Calculated properties

crystal	symmetry	case	method	remark	result
(001) Sc2TaNbO8 surface	Immm	3.4 Å film	RPBE	-	calculated Eg 2.14 eV
r-boron nitride	-	sheet, 1 layer	rev-vdW-DF2	-	E_vac − E_VBM 5.97 eV
LiAg2Zn	Fm-3m	-	DFT-PBEsol	-	mean atomic volume 14.9 Å3/atom
Si2CGe	R3m	(11-20) surface, 7.0 Å film	DFT-PBE	doubtful: it includes the strain energy of another functional's geometry	specific surface energy 1.08 J m-2